DFT results

compound & case & method & remark & reaction energy per molecule (from the uncoated surface and the gas, negative if favourable) [eV] \\
\hline
bare rutile GeO2(110) & ordered monolayer of the alcohol C4H10O (R-OH → RO* + H*, R = butyl, H* on a surface anion), 2.8 molecules per nm², 1 per cell & optB88-vdW on rev-vdW-DF2 geometries & not checked against measurements; sensitive to the slab's thickness & -1.99 \\